Relaxed structures from a DFT study of CH2 adsorbed on Ir(111) precovered with 2.9 PF3 per nm²

They can include metastable forms and reference structures, such as a clean host or a free molecule. Learned potentials proposed many of the starting structures, and made any amorphous part.

A slab (CF9H2Ir96P3), relaxed in rev-vdW-DF2 with the first 64 atoms held:
111
Lattice="10.9144 0 0 -5.4572 9.4522 0 0 0 27.5" pbc="T T F"
Ir 1.364 0.788 6
Ir 4.093 0.788 6
Ir 6.822 0.788 6
Ir 9.55 0.788 6
Ir 0 3.151 6
Ir 2.729 3.151 6
Ir 5.457 3.151 6
Ir 8.186 3.151 6
Ir -1.364 5.514 6
Ir 1.364 5.514 6
Ir 4.093 5.514 6
Ir 6.822 5.514 6
Ir -2.729 7.877 6
Ir 0 7.877 6
Ir 2.729 7.877 6
Ir 5.457 7.877 6
Ir 0 0 8.228
Ir 2.729 0 8.228
Ir 5.457 0 8.228
Ir 8.186 0 8.228
Ir -1.364 2.363 8.228
Ir 1.364 2.363 8.228
Ir 4.093 2.363 8.228
Ir 6.822 2.363 8.228
Ir -2.729 4.726 8.228
Ir 0 4.726 8.228
Ir 2.729 4.726 8.228
Ir 5.457 4.726 8.228
Ir -4.093 7.089 8.228
Ir -1.364 7.089 8.228
Ir 1.364 7.089 8.228
Ir 4.093 7.089 8.228
Ir 0 1.575 10.456
Ir 2.729 1.575 10.456
Ir 5.457 1.575 10.456
Ir 8.186 1.575 10.456
Ir -1.364 3.938 10.456
Ir 1.364 3.938 10.456
Ir 4.093 3.938 10.456
Ir 6.822 3.938 10.456
Ir -2.729 6.301 10.456
Ir 0 6.301 10.456
Ir 2.729 6.301 10.456
Ir 5.457 6.301 10.456
Ir -4.093 8.665 10.456
Ir -1.364 8.665 10.456
Ir 1.364 8.665 10.456
Ir 4.093 8.665 10.456
Ir 1.364 0.788 12.684
Ir 4.093 0.788 12.684
Ir 6.822 0.788 12.684
Ir 9.55 0.788 12.684
Ir 0 3.151 12.684
Ir 2.729 3.151 12.684
Ir 5.457 3.151 12.684
Ir 8.186 3.151 12.684
Ir -1.364 5.514 12.684
Ir 1.364 5.514 12.684
Ir 4.093 5.514 12.684
Ir 6.822 5.514 12.684
Ir -2.729 7.877 12.684
Ir 0 7.877 12.684
Ir 2.729 7.877 12.684
Ir 5.457 7.877 12.684
Ir 0 0.005 14.912
Ir 5.464 0 14.905
Ir 8.197 0.007 14.897
Ir -1.358 2.357 14.908
Ir 1.358 2.351 14.919
Ir 4.09 2.368 14.891
Ir 6.83 2.355 14.907
Ir -2.719 4.729 14.909
Ir 0.005 4.711 14.883
Ir 2.728 4.731 14.912
Ir 5.461 4.724 14.884
Ir -4.084 7.086 14.909
Ir -1.37 7.077 14.914
Ir 1.374 7.082 14.904
Ir 4.088 7.082 14.915
Ir -2.726 9.447 14.884
Ir 1.371 8.618 17.042
Ir 2.787 1.558 17.067
Ir -1.348 3.932 17.061
Ir 1.367 3.928 17.069
Ir 4.121 3.907 17.07
Ir 6.811 3.969 17.054
Ir 0.019 6.274 17.066
Ir 5.475 6.291 17.064
Ir -4.071 8.663 17.066
Ir -1.357 8.672 17.075
Ir 4.1 8.652 17.069
Ir 5.471 1.56 17.207
Ir 8.164 1.558 17.179
Ir 0.009 1.565 17.287
Ir -2.705 6.297 17.312
Ir 2.749 6.273 17.307
C 6.83 1.523 18.771
H 6.837 0.607 19.384
P -0.022 1.562 19.443
H 6.826 2.421 19.41
P -2.709 6.292 19.463
P 2.753 6.276 19.458
F 10.206 0.37 20.206
F 1.337 1.572 20.231
F -0.726 2.744 20.207
F 2.009 5.128 20.235
F 7.6 5.059 20.23
F 4.124 6.207 20.227
F -1.341 6.376 20.235
F -3.469 7.428 20.24
F 2.134 7.498 20.232

A slab (CF9H2Ir96P3), relaxed in rev-vdW-DF2 with the first 64 atoms held:
111
Lattice="10.9144 0 0 -5.4572 9.4522 0 0 0 27.5" pbc="T T F"
Ir 1.364 0.788 6
Ir 4.093 0.788 6
Ir 6.822 0.788 6
Ir 9.55 0.788 6
Ir 0 3.151 6
Ir 2.729 3.151 6
Ir 5.457 3.151 6
Ir 8.186 3.151 6
Ir -1.364 5.514 6
Ir 1.364 5.514 6
Ir 4.093 5.514 6
Ir 6.822 5.514 6
Ir -2.729 7.877 6
Ir 0 7.877 6
Ir 2.729 7.877 6
Ir 5.457 7.877 6
Ir 0 0 8.228
Ir 2.729 0 8.228
Ir 5.457 0 8.228
Ir 8.186 0 8.228
Ir -1.364 2.363 8.228
Ir 1.364 2.363 8.228
Ir 4.093 2.363 8.228
Ir 6.822 2.363 8.228
Ir -2.729 4.726 8.228
Ir 0 4.726 8.228
Ir 2.729 4.726 8.228
Ir 5.457 4.726 8.228
Ir -4.093 7.089 8.228
Ir -1.364 7.089 8.228
Ir 1.364 7.089 8.228
Ir 4.093 7.089 8.228
Ir 0 1.575 10.456
Ir 2.729 1.575 10.456
Ir 5.457 1.575 10.456
Ir 8.186 1.575 10.456
Ir -1.364 3.938 10.456
Ir 1.364 3.938 10.456
Ir 4.093 3.938 10.456
Ir 6.822 3.938 10.456
Ir -2.729 6.301 10.456
Ir 0 6.301 10.456
Ir 2.729 6.301 10.456
Ir 5.457 6.301 10.456
Ir -4.093 8.665 10.456
Ir -1.364 8.665 10.456
Ir 1.364 8.665 10.456
Ir 4.093 8.665 10.456
Ir 1.364 0.788 12.684
Ir 4.093 0.788 12.684
Ir 6.822 0.788 12.684
Ir 9.55 0.788 12.684
Ir 0 3.151 12.684
Ir 2.729 3.151 12.684
Ir 5.457 3.151 12.684
Ir 8.186 3.151 12.684
Ir -1.364 5.514 12.684
Ir 1.364 5.514 12.684
Ir 4.093 5.514 12.684
Ir 6.822 5.514 12.684
Ir -2.729 7.877 12.684
Ir 0 7.877 12.684
Ir 2.729 7.877 12.684
Ir 5.457 7.877 12.684
Ir 0.003 0 14.888
Ir 2.734 0.008 14.914
Ir -1.351 2.374 14.913
Ir 1.367 2.362 14.905
Ir 4.085 2.353 14.905
Ir 6.822 2.36 14.891
Ir -2.716 4.726 14.904
Ir 0 4.725 14.889
Ir 2.723 4.724 14.889
Ir 5.46 4.733 14.918
Ir -1.37 7.081 14.886
Ir 1.366 7.086 14.918
Ir 4.096 7.08 14.899
Ir 6.815 7.08 14.902
Ir 0.007 9.441 14.902
Ir 2.719 9.442 14.911
Ir -0.008 1.522 17.068
Ir 5.479 1.581 17.066
Ir 8.193 1.573 17.058
Ir 1.41 3.927 17.145
Ir 4.087 3.924 17.066
Ir 6.824 3.91 17.069
Ir -2.737 6.319 17.061
Ir -0.013 6.321 17.145
Ir 2.765 6.288 17.059
Ir -1.358 8.633 17.064
Ir -4.096 8.654 17.062
Ir 4.111 8.669 17.063
Ir 2.734 1.56 17.299
Ir -1.399 3.911 17.296
Ir 5.467 6.29 17.307
Ir 1.369 8.656 17.298
C 0.094 4.759 18.399
H -1.92 3.631 18.778
P 2.723 1.521 19.456
H 0.176 4.8 19.493
P 5.486 6.295 19.46
P 1.391 8.63 19.452
F 2.531 0.149 20.2
F 7.658 0.274 20.234
F 3.988 2.027 20.241
F 1.638 2.342 20.245
F 4.552 5.299 20.241
F 6.826 5.978 20.22
F 1.961 7.365 20.199
F 5.103 7.609 20.235
F 0.038 8.75 20.245

A slab (CF9H2Ir96P3), relaxed in rev-vdW-DF2 with the first 64 atoms held:
111
Lattice="10.9144 0 0 -5.4572 9.4522 0 0 0 27.5" pbc="T T F"
Ir 1.364 0.788 6
Ir 4.093 0.788 6
Ir 6.822 0.788 6
Ir 9.55 0.788 6
Ir 0 3.151 6
Ir 2.729 3.151 6
Ir 5.457 3.151 6
Ir 8.186 3.151 6
Ir -1.364 5.514 6
Ir 1.364 5.514 6
Ir 4.093 5.514 6
Ir 6.822 5.514 6
Ir -2.729 7.877 6
Ir 0 7.877 6
Ir 2.729 7.877 6
Ir 5.457 7.877 6
Ir 0 0 8.228
Ir 2.729 0 8.228
Ir 5.457 0 8.228
Ir 8.186 0 8.228
Ir -1.364 2.363 8.228
Ir 1.364 2.363 8.228
Ir 4.093 2.363 8.228
Ir 6.822 2.363 8.228
Ir -2.729 4.726 8.228
Ir 0 4.726 8.228
Ir 2.729 4.726 8.228
Ir 5.457 4.726 8.228
Ir -4.093 7.089 8.228
Ir -1.364 7.089 8.228
Ir 1.364 7.089 8.228
Ir 4.093 7.089 8.228
Ir 0 1.575 10.456
Ir 2.729 1.575 10.456
Ir 5.457 1.575 10.456
Ir 8.186 1.575 10.456
Ir -1.364 3.938 10.456
Ir 1.364 3.938 10.456
Ir 4.093 3.938 10.456
Ir 6.822 3.938 10.456
Ir -2.729 6.301 10.456
Ir 0 6.301 10.456
Ir 2.729 6.301 10.456
Ir 5.457 6.301 10.456
Ir -4.093 8.665 10.456
Ir -1.364 8.665 10.456
Ir 1.364 8.665 10.456
Ir 4.093 8.665 10.456
Ir 1.364 0.788 12.684
Ir 4.093 0.788 12.684
Ir 6.822 0.788 12.684
Ir 9.55 0.788 12.684
Ir 0 3.151 12.684
Ir 2.729 3.151 12.684
Ir 5.457 3.151 12.684
Ir 8.186 3.151 12.684
Ir -1.364 5.514 12.684
Ir 1.364 5.514 12.684
Ir 4.093 5.514 12.684
Ir 6.822 5.514 12.684
Ir -2.729 7.877 12.684
Ir 0 7.877 12.684
Ir 2.729 7.877 12.684
Ir 5.457 7.877 12.684
Ir 8.189 0.009 14.904
Ir 1.379 2.353 14.91
Ir 4.088 2.354 14.904
Ir 6.835 2.358 14.914
Ir 9.543 2.357 14.911
Ir -2.727 4.734 14.907
Ir 0.001 4.717 14.894
Ir 2.74 4.73 14.899
Ir 5.468 4.729 14.903
Ir -4.083 7.084 14.905
Ir -1.376 7.078 14.919
Ir 1.367 7.093 14.889
Ir 4.097 7.081 14.908
Ir -5.448 9.444 14.888
Ir -0.001 9.442 14.888
Ir -2.723 9.45 14.909
Ir 4.108 3.892 17.041
Ir 4.111 8.687 17.05
Ir 5.469 1.545 17.065
Ir 0.014 1.566 17.066
Ir -1.335 3.935 17.066
Ir 1.363 3.94 17.074
Ir 6.818 3.926 17.067
Ir 0.06 6.282 17.068
Ir -1.331 8.648 17.066
Ir 1.364 8.64 17.067
Ir -4.112 8.663 17.064
Ir 2.742 6.282 17.197
Ir 5.436 6.284 17.187
Ir 2.736 1.55 17.31
Ir 8.193 1.567 17.301
Ir -2.722 6.292 17.277
C 4.094 6.257 18.77
H 4.101 5.344 19.387
P -2.774 6.3 19.435
H 4.082 7.16 19.402
P 2.749 1.569 19.462
P 8.208 1.552 19.454
F 8.626 0.239 20.215
F 3.693 0.58 20.238
F 1.42 1.264 20.245
F 6.876 1.841 20.238
F 9.142 2.553 20.228
F 3.15 2.888 20.221
F 7.445 5.112 20.199
F -1.424 6.316 20.239
F -3.49 7.482 20.189

A slab (CF9H2Ir96P3), relaxed in rev-vdW-DF2 with the first 64 atoms held:
111
Lattice="10.9144 0 0 -5.4572 9.4522 0 0 0 27.5" pbc="T T F"
Ir 1.364 0.788 6
Ir 4.093 0.788 6
Ir 6.822 0.788 6
Ir 9.55 0.788 6
Ir 0 3.151 6
Ir 2.729 3.151 6
Ir 5.457 3.151 6
Ir 8.186 3.151 6
Ir -1.364 5.514 6
Ir 1.364 5.514 6
Ir 4.093 5.514 6
Ir 6.822 5.514 6
Ir -2.729 7.877 6
Ir 0 7.877 6
Ir 2.729 7.877 6
Ir 5.457 7.877 6
Ir 0 0 8.228
Ir 2.729 0 8.228
Ir 5.457 0 8.228
Ir 8.186 0 8.228
Ir -1.364 2.363 8.228
Ir 1.364 2.363 8.228
Ir 4.093 2.363 8.228
Ir 6.822 2.363 8.228
Ir -2.729 4.726 8.228
Ir 0 4.726 8.228
Ir 2.729 4.726 8.228
Ir 5.457 4.726 8.228
Ir -4.093 7.089 8.228
Ir -1.364 7.089 8.228
Ir 1.364 7.089 8.228
Ir 4.093 7.089 8.228
Ir 0 1.575 10.456
Ir 2.729 1.575 10.456
Ir 5.457 1.575 10.456
Ir 8.186 1.575 10.456
Ir -1.364 3.938 10.456
Ir 1.364 3.938 10.456
Ir 4.093 3.938 10.456
Ir 6.822 3.938 10.456
Ir -2.729 6.301 10.456
Ir 0 6.301 10.456
Ir 2.729 6.301 10.456
Ir 5.457 6.301 10.456
Ir -4.093 8.665 10.456
Ir -1.364 8.665 10.456
Ir 1.364 8.665 10.456
Ir 4.093 8.665 10.456
Ir 1.364 0.788 12.684
Ir 4.093 0.788 12.684
Ir 6.822 0.788 12.684
Ir 9.55 0.788 12.684
Ir 0 3.151 12.684
Ir 2.729 3.151 12.684
Ir 5.457 3.151 12.684
Ir 8.186 3.151 12.684
Ir -1.364 5.514 12.684
Ir 1.364 5.514 12.684
Ir 4.093 5.514 12.684
Ir 6.822 5.514 12.684
Ir -2.729 7.877 12.684
Ir 0 7.877 12.684
Ir 2.729 7.877 12.684
Ir 5.457 7.877 12.684
Ir 4.085 2.35 14.903
Ir -1.361 2.361 14.895
Ir 1.383 2.356 14.904
Ir 6.821 2.357 14.895
Ir -2.728 4.743 14.903
Ir 0.007 4.733 14.894
Ir 2.737 4.733 14.901
Ir 5.465 4.735 14.898
Ir -4.083 7.084 14.904
Ir -1.37 7.082 14.924
Ir 1.364 7.102 14.91
Ir 4.091 7.082 14.905
Ir -5.447 9.439 14.895
Ir 0.003 9.432 14.908
Ir 2.718 9.433 14.901
Ir -2.717 9.45 14.914
Ir 4.112 3.89 17.037
Ir -0.011 1.571 17.062
Ir 5.48 1.575 17.064
Ir 8.2 1.587 17.061
Ir -1.345 3.912 17.073
Ir 1.355 3.942 17.074
Ir 6.828 3.905 17.062
Ir 0.038 6.268 17.066
Ir -1.358 8.648 17.07
Ir -4.111 8.662 17.063
Ir 4.119 8.704 17.052
Ir 2.756 6.258 17.188
Ir 5.434 6.283 17.178
Ir 2.726 1.558 17.301
Ir -2.728 6.285 17.277
Ir 1.377 8.661 17.296
C 4.105 6.198 18.767
H 4.111 5.274 19.368
P -2.83 6.238 19.435
H 4.127 7.087 19.417
P 2.689 1.614 19.454
P 1.434 8.721 19.451
F 5.918 0.228 20.23
F 1.358 1.996 20.196
F 3.652 2.599 20.217
F 7.694 4.898 20.159
F -3.828 7.188 20.194
F 2.77 9.153 20.168
F 3.02 0.31 20.268
F -1.542 6.571 20.271
F 1.167 7.414 20.277

A slab (F9Ir96P3), relaxed in rev-vdW-DF2 with the first 64 atoms held:
108
Lattice="10.9144 0 0 -5.4572 9.4522 0 0 0 27.5" pbc="T T F"
Ir 1.364 0.788 6
Ir 4.093 0.788 6
Ir 6.822 0.788 6
Ir 9.55 0.788 6
Ir 0 3.151 6
Ir 2.729 3.151 6
Ir 5.457 3.151 6
Ir 8.186 3.151 6
Ir -1.364 5.514 6
Ir 1.364 5.514 6
Ir 4.093 5.514 6
Ir 6.822 5.514 6
Ir -2.729 7.877 6
Ir 0 7.877 6
Ir 2.729 7.877 6
Ir 5.457 7.877 6
Ir 0 0 8.228
Ir 2.729 0 8.228
Ir 5.457 0 8.228
Ir 8.186 0 8.228
Ir -1.364 2.363 8.228
Ir 1.364 2.363 8.228
Ir 4.093 2.363 8.228
Ir 6.822 2.363 8.228
Ir -2.729 4.726 8.228
Ir 0 4.726 8.228
Ir 2.729 4.726 8.228
Ir 5.457 4.726 8.228
Ir -4.093 7.089 8.228
Ir -1.364 7.089 8.228
Ir 1.364 7.089 8.228
Ir 4.093 7.089 8.228
Ir 0 1.575 10.456
Ir 2.729 1.575 10.456
Ir 5.457 1.575 10.456
Ir 8.186 1.575 10.456
Ir -1.364 3.938 10.456
Ir 1.364 3.938 10.456
Ir 4.093 3.938 10.456
Ir 6.822 3.938 10.456
Ir -2.729 6.301 10.456
Ir 0 6.301 10.456
Ir 2.729 6.301 10.456
Ir 5.457 6.301 10.456
Ir -4.093 8.665 10.456
Ir -1.364 8.665 10.456
Ir 1.364 8.665 10.456
Ir 4.093 8.665 10.456
Ir 1.364 0.788 12.684
Ir 4.093 0.788 12.684
Ir 6.822 0.788 12.684
Ir 9.55 0.788 12.684
Ir 0 3.151 12.684
Ir 2.729 3.151 12.684
Ir 5.457 3.151 12.684
Ir 8.186 3.151 12.684
Ir -1.364 5.514 12.684
Ir 1.364 5.514 12.684
Ir 4.093 5.514 12.684
Ir 6.822 5.514 12.684
Ir -2.729 7.877 12.684
Ir 0 7.877 12.684
Ir 2.729 7.877 12.684
Ir 5.457 7.877 12.684
Ir 0.004 0.005 14.916
Ir -1.35 2.36 14.913
Ir 1.357 2.357 14.912
Ir 4.088 2.366 14.899
Ir 6.835 2.367 14.896
Ir -2.72 4.738 14.914
Ir 0.006 4.723 14.887
Ir 2.731 4.735 14.914
Ir 5.462 4.732 14.887
Ir -4.084 7.084 14.916
Ir -1.37 7.077 14.914
Ir 1.375 7.077 14.912
Ir 4.091 7.084 14.916
Ir -2.731 9.446 14.887
Ir 0.003 9.439 14.896
Ir 2.742 9.445 14.887
Ir 2.769 1.567 17.069
Ir 5.473 1.567 17.075
Ir 8.175 1.566 17.073
Ir -1.347 3.935 17.069
Ir 1.367 3.934 17.071
Ir 4.12 3.91 17.073
Ir 6.815 3.917 17.069
Ir 0.019 6.289 17.069
Ir 5.475 6.285 17.068
Ir -4.073 8.663 17.068
Ir -1.35 8.68 17.074
Ir 1.366 8.68 17.068
Ir 4.089 8.664 17.067
Ir 0.013 1.568 17.303
Ir -2.713 6.295 17.303
Ir 2.744 6.293 17.304
P 0.013 1.561 19.458
P -2.715 6.299 19.458
P 2.753 6.293 19.458
F 10.259 0.36 20.221
F 1.381 1.58 20.227
F -0.692 2.735 20.229
F 2.083 5.098 20.228
F 7.539 5.101 20.228
F -1.343 6.328 20.225
F 4.128 6.306 20.22
F -3.423 7.474 20.224
F 2.061 7.472 20.231
